First-principles data

According to r²SCAN, Er2CBi [P6_3/mmc] (remark: 4f levels left out) has a theoretical band gap of 0.00 eV.

According to r²SCAN, Hf2ReB2 [P4/mbm] has a calculated density of 14.46 g/cc, an energy above the lowest-energy combination of other phases of -34 meV per atom, a cohesion energy of 7.35 eV per atom and a density of states at the Fermi energy of 0.22 per eV per atom.

According to r²SCAN, Ti13In3 [Amm2] has a bulk modulus B0 of 100 GPa.

According to HSE06, La2SnO2S3 [Pnma] has a theoretical band gap of 2.81 eV.

At the the study of adsorption in HSE06+D4 (starting from r2SCAN's structures) level, the (100) surface of DyFeO3 [Pnma] shows a H* adsorption energy ΔE_ads (hybrid DFT, HSE06+D4) of -0.82 eV.

At the r2SCANh level, Ba2Cu2HfSe5 [C2/m] shows a theoretical smallest direct band-gap energy Eg,dir of 1.08 eV, a theoretical band gap with SOC of 0.78 eV, a calculated density of 6.44 g/cc and an energy above the lowest-energy combination of other phases of -6 meV per atom.

At the r²SCAN level, Ba4Al2Te2S5 [P4/mbm] shows a formation energy of -1.93 eV per atom.

At the r²SCAN level, a neutral C vacancy in HfTa3C4 [Pm-3m] shows a M_tot(with vacancy) − M_tot(pristine) of 0.00 μ_B.

According to r2SCAN+U, the (01-12) surface plane of pyrophanite (MnTiO3) has a specific surface energy of 1.18 J/m2.

At the r2SCAN, harmonic level, Sr2(O2)F2 [C2/m] shows a lowest optical phonon frequency ω_opt(Γ) in r2SCAN (< 0 if imaginary) of 111 cm^-1, a r2SCAN wavenumber of the highest optical mode at Γ excluding the non-analytical term of 902 cm^-1, a lowest phonon frequency at cell-doubling wave vectors from r2SCAN (negative values denote imaginary modes) of 56 cm^-1, a wavenumber of the largest imaginary mode at the r²SCAN level (written as negative, 0 if absent) of 0 cm^-1, a r²SCAN maximum phonon frequency ω_max of 903 cm^-1 and an average phonon frequency (r2SCAN) of 251 cm^-1.

At the r²SCAN level, the (10-10) surface of DyNi4In6 [P-6m2] (remark: on the Dy side of (10−10), with the saddle 0.41 eV below the gas) shows an activation barrier Ea for dissociative adsorption of H2O(g) calculated with the r2SCAN functional of 0.00 eV.

At the HSE06 with spin-orbit coupling where it matters, over all directions level, LuGaO3 [P6_3cm] shows an electron band mass of 0.38 m0.

At the r²SCAN level, CsGdSiS4 [P2_12_12_1] shows a formation energy of -1.66 eV per atom.

At the LDA level, Sc4HfN5 [Immm] shows a theoretical band gap of 0.00 eV.

At the HSE06 level, Cu2ZnSiSe2S2 [Pc] shows a theoretical smallest direct band-gap energy Eg,dir of 2.54 eV and a theoretical band gap with SOC of 2.51 eV.

When HfN (Fm-3m) is measured, the work function is 3.7 eV. At the r²SCAN level, HfN(10-12) surface [P6_3/mmc] shows an electron work function of 3.58 eV.